Computed values

crystal & system & functional & remark & result \\
\hline
decomposition of adsorbed SiF2CH3 to adsorbed SiFCH3 and adsorbed F on the silicon-terminated (10-11) face of hexagonal MoSi2 & - & harmonic transition-state theory on r2SCAN+rVV10//rev-vdW-DF2 & the same calculation in rev-vdW-DF2 missed its lab check on barriers; no saddle was found on the path & log10(k_f/s⁻¹) at 200 °C 13.0; log10(k_f/s⁻¹) at 300 °C 13.1; log10(k_f/s⁻¹) at 400 °C 13.1; log₁₀(k_−1/s⁻¹), reverse step, per site with θ = 1 for each reacting adsorbate, T = 300 °C 11.4 \\
dissociation of adsorbed HCOOH into adsorbed CHOH and O on CH2CHCH2-precovered Rh(111) (3.0 CH2CHCH2 per nm²) & 1.01 nm² cell & harmonic transition-state theory on optB88-vdW//rev-vdW-DF2 & the same calculation in rev-vdW-DF2 missed its lab check on clean surfaces' barriers & log10(k_f/s⁻¹) at 200 °C 3.4; log10(k_f/s⁻¹) at 300 °C 5.0; log10(k_f/s⁻¹) at 400 °C 6.1; log₁₀(k_−1/s⁻¹), reverse step, per site with θ = 1 for each reacting adsorbate, T = 300 °C 6.6; log10(reaction probability per collision from the gas) at 300 °C, site blocking by the layer ignored -6.8 \\
elementary step SiFI2* + * → SiI2* + F* on NbSi2(10-12) with Si termination & - & harmonic transition-state theory on RPBE//rev-vdW-DF2 & - & log10(k_f/s⁻¹) at 200 °C 6.6; log10(k_f/s⁻¹) at 300 °C 7.7; log10(k_f/s⁻¹) at 400 °C 8.4 \\
dissociation of adsorbed PH3 into adsorbed PH2 and H on Ru(0001) & - & harmonic transition-state theory on RPBE//rev-vdW-DF2 & the saddle is mainly another motion than the bond's breaking & log10(k_f/s⁻¹) at 200 °C 10.8; log10(k_f/s⁻¹) at 300 °C 11.0; log10(k_f/s⁻¹) at 400 °C 11.1; log₁₀(k_−1/s⁻¹), reverse step, per site with θ = 1 for each reacting adsorbate, T = 300 °C 2.3; reactive sticking coefficient at 300 °C (log10) 0.0 \\
elementary step CH2C* + * → CHC* + H* on Al3Ti(110) with Al termination & - & harmonic transition-state theory on r2SCAN+rVV10//rev-vdW-DF2 & the same calculation in rev-vdW-DF2 missed its lab check on barriers & log10(k_f/s⁻¹) at 200 °C 1.2; log10(k_f/s⁻¹) at 300 °C 3.3; log10(k_f/s⁻¹) at 400 °C 4.8; log₁₀(k_−1/s⁻¹), reverse step, per site with θ = 1 for each reacting adsorbate, T = 300 °C 6.8 \\
elementary step CH2NH2* + * → CHNH2* + H* on NiSi2(111) with Si termination & - & harmonic transition-state theory on RPBE//rev-vdW-DF2 & - & log10(k_f/s⁻¹) at 200 °C -0.3; log10(k_f/s⁻¹) at 300 °C 2.0; log10(k_f/s⁻¹) at 400 °C 3.7; log₁₀(k_−1/s⁻¹), reverse step, per site with θ = 1 for each reacting adsorbate, T = 300 °C 7.4 \\
the reaction CH2OH* → CH2* + OH* on W(110) & - & harmonic transition-state theory on r2SCAN+rVV10//rev-vdW-DF2 & the same calculation in rev-vdW-DF2 missed its lab check on barriers & log10(k_f/s⁻¹) at 200 °C 11.5; log10(k_f/s⁻¹) at 300 °C 11.8; log10(k_f/s⁻¹) at 400 °C 12.0; log₁₀(k_−1/s⁻¹), reverse step, per site with θ = 1 for each reacting adsorbate, T = 300 °C -5.3 \\
cyclo[C(CH2CH3)(O)CHCHCHCH]_ad → CH3CH2C(O)CHCHCHCH_ad on the (111) surface of Ni & - & harmonic transition-state theory on r2SCAN+rVV10//rev-vdW-DF2 & the same calculation in rev-vdW-DF2 missed its lab check on barriers & log10(k_f/s⁻¹) at 200 °C 8.5; log10(k_f/s⁻¹) at 300 °C 9.3; log10(k_f/s⁻¹) at 400 °C 9.9; log10(k_rev/s⁻¹) at 300 °C 5.0 \\
reaction Cu(vtms)* → Cu* + vtms* on Al-terminated θ-CuAl2(001) & vtms: vinyltrimethylsilane, SiC5H12 & harmonic transition-state theory on optB88-vdW//rev-vdW-DF2 & the same calculation in rev-vdW-DF2 missed its lab check on barriers; the saddle has no imaginary mode on a rigid slab; the surface itself rearranges & log10(k_f/s⁻¹) at 200 °C 10.0; log10(k_f/s⁻¹) at 300 °C 10.3; log10(k_f/s⁻¹) at 400 °C 10.5 \\
elementary step MoHF5* + H* → MoF5* + H2* on Mo(110) & - & harmonic transition-state theory on RPBE//rev-vdW-DF2 & only an estimate, as no saddle converged & base-10 logarithm of the per-site forward rate constant in s⁻¹ at 200 °C and unit coverages 2.1; base-10 logarithm of the per-site forward rate constant in s⁻¹ at 300 °C and unit coverages 4.4; base-10 logarithm of the per-site forward rate constant in s⁻¹ at 400 °C and unit coverages 6.0; log₁₀(k_−1/s⁻¹), reverse step, per site with θ = 1 for each reacting adsorbate, T = 300 °C 3.9 \\
the reaction CpH* → (Cp)* + H* on Co/Si-terminated CoSi(100) & - & harmonic transition-state theory on RPBE//rev-vdW-DF2 & - & log10(k_f/s⁻¹) at 200 °C 8.5; log10(k_f/s⁻¹) at 300 °C 9.5; log10(k_f/s⁻¹) at 400 °C 10.1; log₁₀(k_−1/s⁻¹), reverse step, per site with θ = 1 for each reacting adsorbate, T = 300 °C 8.3; reactive sticking coefficient at 300 °C (log10) -6.6 \\
Cu(CH3)* + H* -> Cu* + CH4* on copper(111) & - & harmonic transition-state theory on rev-vdW-DF2 & this method missed its lab check on barriers; the saddle is only one stage's, and another may be higher; DFT didn't follow the whole path & base-10 logarithm of the per-site forward rate constant in s⁻¹ at 200 °C and unit coverages 5.4; base-10 logarithm of the per-site forward rate constant in s⁻¹ at 300 °C and unit coverages 6.7; base-10 logarithm of the per-site forward rate constant in s⁻¹ at 400 °C and unit coverages 7.7; log₁₀(k_−1/s⁻¹), reverse step, per site with θ = 1 for each reacting adsorbate, T = 300 °C 1.2 \\
CHC* dissociation into CH* and C* on the Si-terminated CoSi2(111) surface & - & harmonic transition-state theory on optB88-vdW//rev-vdW-DF2 & the same calculation in rev-vdW-DF2 missed its lab check on barriers & log10(k_f/s⁻¹) at 200 °C -7.3; log10(k_f/s⁻¹) at 300 °C -3.7; log10(k_f/s⁻¹) at 400 °C -1.2 \\
bond-breaking step that turns adsorbed CH3CHC into adsorbed CH2CHC plus hydrogen adatom on N/Ti-terminated TiN(100) & - & harmonic transition-state theory on r2SCAN+rVV10//rev-vdW-DF2 & the same calculation in rev-vdW-DF2 missed its lab check on barriers & log10(k_f/s⁻¹) at 200 °C 1.1; log10(k_f/s⁻¹) at 300 °C 3.0; log10(k_f/s⁻¹) at 400 °C 4.3; log₁₀(k_−1/s⁻¹), reverse step, per site with θ = 1 for each reacting adsorbate, T = 300 °C 8.2 \\
MoO(HCl)NCl3_ads → MoONCl3_ads + HCl_ads on Mo2N(001) (β phase, Mo/N surface termination) & - & harmonic transition-state theory on rev-vdW-DF2 & this method missed its lab check on barriers; only an estimate, as no saddle converged & log10(k_f/s⁻¹) at 200 °C 10.4; log10(k_f/s⁻¹) at 300 °C 10.8; log10(k_f/s⁻¹) at 400 °C 11.1 \\
conversion of Al(CH3CH(CH2)CH3)* + H* to Al* + CH3CH(CH3)CH3* over Al3Sc(111) (Al/Sc-terminated) & - & harmonic transition-state theory on rev-vdW-DF2 & this method missed its lab check on barriers & base-10 logarithm of the per-site forward rate constant in s⁻¹ at 200 °C and unit coverages -7.8; base-10 logarithm of the per-site forward rate constant in s⁻¹ at 300 °C and unit coverages -4.1; base-10 logarithm of the per-site forward rate constant in s⁻¹ at 400 °C and unit coverages -1.6; log₁₀(k_−1/s⁻¹), reverse step, per site with θ = 1 for each reacting adsorbate, T = 300 °C -3.0 \\
reaction SiH2CH2CHCH2* → CH2CHCH2* + SiH2* on Si-terminated IrSi(011) (axes b < a < c) & - & harmonic transition-state theory on RPBE//rev-vdW-DF2 & - & log10(k_f/s⁻¹) at 200 °C 9.0; log10(k_f/s⁻¹) at 300 °C 9.9; log10(k_f/s⁻¹) at 400 °C 10.6; log₁₀(k_−1/s⁻¹), reverse step, per site with θ = 1 for each reacting adsorbate, T = 300 °C 7.5 \\
the reaction Ru(EtCp)* → Ru(cyclo[C(CHCH3)CHCHCHCH])* + H* on Al-terminated RuAl(100) & - & harmonic transition-state theory on optB88-vdW//rev-vdW-DF2 & the same calculation in rev-vdW-DF2 missed its lab check on barriers & log10(k_f/s⁻¹) at 200 °C 1.9; log10(k_f/s⁻¹) at 300 °C 3.8; log10(k_f/s⁻¹) at 400 °C 5.2; log₁₀(k_−1/s⁻¹), reverse step, per site with θ = 1 for each reacting adsorbate, T = 300 °C 8.1 \\
elementary step AlHF2* + * → AlF2* + H* on Al3Ta(110) with Al termination & - & harmonic transition-state theory on RPBE//rev-vdW-DF2 & - & log10(k_f/s⁻¹) at 200 °C 6.9; log10(k_f/s⁻¹) at 300 °C 8.1; log10(k_f/s⁻¹) at 400 °C 9.0; reactive sticking coefficient at 300 °C (log10) 0.0 \\
HCHO* dissociation to CH2* + O* on Si-terminated RhSi(011), a MnP-type structure indexed with b < a < c & - & harmonic transition-state theory on rev-vdW-DF2 & this method missed its lab check on barriers & log10(k_f/s⁻¹) at 200 °C 1.0; log10(k_f/s⁻¹) at 300 °C 3.2; log10(k_f/s⁻¹) at 400 °C 4.7; log₁₀(k_−1/s⁻¹), reverse step, per site with θ = 1 for each reacting adsorbate, T = 300 °C 5.7; reactive sticking coefficient at 300 °C (log10) -0.6 \\
fragmentation CH2OH(a) → CH2(a) + OH(a) on (10-11)-oriented ε-TaN with nitrogen termination & - & harmonic transition-state theory on optB88-vdW//rev-vdW-DF2 & the same calculation in rev-vdW-DF2 missed its lab check on barriers & log10(k_f/s⁻¹) at 200 °C 9.9; log10(k_f/s⁻¹) at 300 °C 10.5; log10(k_f/s⁻¹) at 400 °C 10.9; log₁₀(k_−1/s⁻¹), reverse step, per site with θ = 1 for each reacting adsorbate, T = 300 °C -9.4 \\
SiHCl3* → SiHCl2* + Cl* on the Si-terminated tetragonal WSi2(112) surface & - & harmonic transition-state theory on RPBE//rev-vdW-DF2 & the reactant is unbound in this method, so this means little & log10(k_f/s⁻¹) at 200 °C 5.0; log10(k_f/s⁻¹) at 300 °C 6.2; log10(k_f/s⁻¹) at 400 °C 7.1 \\
IrF5* + AlH3F* → IrHF5* + AlH2F* on Ir(111) & - & harmonic transition-state theory on optB88-vdW//rev-vdW-DF2 & the same calculation in rev-vdW-DF2 missed its lab check on barriers; a bond is so stretched that an adsorbate may be little more than its pieces; the barrier may be far too high, as the path may not begin at the reactant's lowest pose; no saddle, and the path may rise further & base-10 logarithm of the per-site forward rate constant in s⁻¹ at 200 °C and unit coverages -10.9; base-10 logarithm of the per-site forward rate constant in s⁻¹ at 300 °C and unit coverages -6.8; base-10 logarithm of the per-site forward rate constant in s⁻¹ at 400 °C and unit coverages -4.0; log₁₀(k_−1/s⁻¹), reverse step, per site with θ = 1 for each reacting adsorbate, T = 300 °C -1.3 \\
bond-breaking step that turns adsorbed NHCHCHNH into adsorbed NHCHCHN plus hydrogen adatom on Al/Ni-terminated NiAl(110) & - & harmonic transition-state theory on optB88-vdW//rev-vdW-DF2 & the same calculation in rev-vdW-DF2 missed its lab check on barriers & log10(k_f/s⁻¹) at 200 °C 5.6; log10(k_f/s⁻¹) at 300 °C 7.1; log10(k_f/s⁻¹) at 400 °C 8.2; log₁₀(k_−1/s⁻¹), reverse step, per site with θ = 1 for each reacting adsorbate, T = 300 °C 1.9; reactive sticking coefficient at 300 °C (log10) 0.0 \\